First-principles data

vdW-DF3-opt1 run on In3Ga2AsSb4 (space group R3m, no. 160) (remark: doubtful: it includes the strain energy of another functional's geometry) finished: formation energy = -0.1 eV/atom
SCAN+rVV10 run on zirconium carbide (Zr3C2) (space group R-3c, no. 167) finished: formation energy = -0.8 eV/atom